Computed values

| compound | system | functional | remark | ¹⁷O QCC (C_Q) [MHz] |
|---|---|---|---|---|
| amorphous indium-gallium oxide (2:1 In:Ga) | O atom (bonded to 2 In and 2 Ga; 3.28 Å from the defect) at interstitial H (charge +1; as a hydroxyl; nearest metals In at 2.6 Å, In at 2.6 Å, In at 2.8 Å, Ga at 2.8 Å and Ga at 3.0 Å) | HSE06 on r2SCAN geometries | such values missed their lab check; a learned potential made the glass | 1.75 |